Calculations on Co2S in Cmcm ([001]–[100] shear strain: +3%) with LDA yield a density of states within about 0.2 eV of the Fermi level of 0.978 states/eV per atom.

With vdW-DF3-opt2, we obtain for C2H6Hg in P21/c a volume of 10.7 Å³/atom.

With r²SCAN, we obtain for Sn4B2TeSe in P-6m2 (on the lattice of Sn4C2TeSe) a density of states within about 0.2 eV of the Fermi level of 0.323 states/eV per atom.

Calculations on Ni3Ag2Cu2 in C2/m with PET-OMat-S (machine-learned potential) yield a formation energy of 0.17 eV/atom.

With MACE-MPA-0 (machine-learned potential), we obtain for Al2PAs in Pmn21 (+1.2% uniaxial deformation along [010]) a volume of 22.2 Å³/atom.

With r²SCAN+D3(BJ), we obtain for GaAs5Se6Te3 in P3m1 (+3% biaxial strain in the (0001) plane) a lattice constant a of 3.974 Å, a lattice constant c of 27.23 Å, a density of 5.801 g/cm³, a mean distance to the nearest neighbour of 2.715 Å, a shortest distance from Te to its first shell of neighbours of 2.946 Å and a longest distance from Te to its first shell of neighbours of 2.982 Å.

With DD-RSH-CAM, we obtain for Ag2AsOF5 in Imm2 ((001) in-plane biaxial strain of +2%, no out-of-plane cell relaxation) a calculated smallest direct gap of 6.584 eV and a median energy of the optical transitions of 16.37 eV.

With PET-OMat-S+D3(BJ) (machine-learned potential), we obtain for CaBi2HfO6 in R3 (at 8 GPa) a volume of 13.8 Å³/atom.

With optPBE-vdW, we obtain for CrBiS2 in R-3m a net magnetic moment of 0.00 μB/atom.

Calculations on auric chloride in P21/c ([001]–[010] shear strain: +3%) with HSE06+D3(BJ) yield a calculated smallest direct gap of 2.507 eV and a median energy of the optical transitions of 6.001 eV.

Calculations on In3GaSb4 in P4/mmm with PET-MAD-S 1.6 (machine-learned potential) yield a lowest optical phonon at the zone centre (negative if imaginary) of 23.36 cm⁻¹.

Calculations on MgPb4SSe4 in I4/m (-1% biaxial strain in the (001) plane) with HSE06 yield a hole mass (harmonic mean over directions) of 0.207 m_e, an energy relative to the unstrained cell of 2.471 meV/atom and a mean in-plane stress, positive in tension of -1.457 GPa.